r²SCAN predicts that diffusion of Co along the (11-23)[1-100] symmetric tilt GB in hcp Ru (remark: this method missed its lab check) has a diffusion barrier of the Co_RuV_Ru pair along [1-100] of 1.20 eV, a diffusion barrier of the Co_RuV_Ru pair along [11-2-2] of 1.20 eV and a Co interstitial(cy) migration barrier along [1-100] of 0.59 eV.